Computed values

Ba2AlOsO6 (space group Fm-3m) / r2SCAN / cell volume per atom 12.4 Å^3/atom
Cl5Dy2STl (space group C2/c, monoclinic) / PBE / cell volume per atom 27.8 Å^3/atom
GdOs2Si2 (space group I4/mmm, tetragonal) / PBE / cell volume per atom 17.1 Å^3/atom
LN-type zinc metatitanate / r2SCAN+rVV10 / cell volume per atom 10.2 Å^3/atom
BaH5Li2Rb (space group P4/mmm, tetragonal) / PBE / cell volume per atom 15.2 Å^3/atom
CsRbSe (space group P4/nmm) / r2SCAN+rVV10 / cell volume per atom 45.3 Å^3/atom
F6FePb2 (space group Cmce, orthorhombic) / r2SCAN+U / cell volume per atom 13.9 Å^3/atom
F6GaK2Na (space group Fm-3m, cubic) / PBE / cell volume per atom 14.9 Å^3/atom